Computed values

- Ru₃S (P4/nmm, tetragonal): r²SCAN+rVV10 magnetization M 0.00 Bohr magnetons per atom
- GeTa₂O₇ (P2₁/c, monoclinic): r²SCAN+rVV10 V/N 11.0 Å3/atom